Computed values

1. a free-standing (010) film of 7 cation layers cut from monoclinic (P21/c) HfO2, bare: r²SCAN on r²SCAN+rVV10 geometries (remark: not checked against measurements) E_surf (mean of both faces) 1.59 J m⁻², relative energy with the bulk monoclinic (P21/c) phase set to zero 374.4 meV per cation, unsigned vacuum potential jump ΔV_vac between opposite faces 0.00 eV
2. diamond cubic Si (space group Fd-3m), Ge on Si's site next to a vacancy of Si, in its lowest form at each charge: DD-r²SCAN (remark: the spin is unsure) V_rel (q = 0) -18.5 Å³, minimum dE_f/dε over defect orientations for biaxial tensile strain in the (001) plane, charge state 0 29 meV/%, largest (most positive or least negative) strain derivative of the formation energy among defect orientations, (001) biaxial tension, q = 0 375 meV/%, dE_f/dε for uniaxial stress ∥ [110] (ε > 0 in tension, q = 0, min. over orientations) 13 meV/%, maximum ∂E_form/∂ε over orientations, uniaxial tension along [110] with lateral relaxation, charge state 0 177 meV/%